Computed values

C5H6O4S3 (C2/c)
functional: r²SCAN+rVV10
electron effective mass m*: 2.70 m_0

Ba5Er2Al2ZrO13 (P6_3/mmc)
functional: r2SCAN meta-GGA
electron effective mass m*: 1.00 m_0

Na2LiCuO2 (P42/mnm)
functional: r2SCAN meta-GGA
electron effective mass m*: 1.90 m_0

Li2CeCoH8 (P-3m1)
functional: r2SCAN meta-GGA
electron effective mass m*: 0.79 m_0

RbGeIO6 (P312)
functional: r2SCAN meta-GGA
electron effective mass m*: 0.67 m_0

YCuS2 (P3m1)
functional: r2SCAN meta-GGA
electron effective mass m*: 0.84 m_0

vacancy-ordered double perovskite Rb2PdBr6
functional: r²SCAN+rVV10
electron effective mass m*: 0.46 m_0

Na3PtIn3O8 (R-3m)
functional: r2SCAN meta-GGA
electron effective mass m*: 0.39 m_0

Cs2ScPu3O12 (R-3m)
functional: r2SCAN meta-GGA
electron effective mass m*: 6.60 m_0

La2Bi7O14 (P1)
functional: r²SCAN+rVV10
electron effective mass m*: 5.90 m_0

Rb3Li2HgF9 (P-3m1)
functional: r2SCAN meta-GGA
electron effective mass m*: 4.30 m_0

CsNiRuCl6 (P312)
functional: r²SCAN+U+rVV10
electron effective mass m*: 27.00 m_0

KAg2InF6 (P2_1/c)
functional: r2SCAN meta-GGA
electron effective mass m*: 0.52 m_0

Pb3Zr2TiO9 (P3m1)
functional: r2SCAN meta-GGA
electron effective mass m*: 2.10 m_0

GaVO3 (Pnma)
functional: r²SCAN+U
electron effective mass m*: 2.00 m_0

FrMn(SeO4)2 (C2/m)
functional: r²SCAN+U
electron effective mass m*: 2.70 m_0